Simulation summary

Bi$_{\mathrm{Te}}$ in rocksalt barium telluride (Fm$\bar{3}$m, #225) (1 in every 16 substituted) was studied in revPBE, where its calculated largest gap near E$_{F}$ equals 1.754 eV and its calculated E$_{LUMO}$ − E$_{HOMO}$ equals 0.000 eV.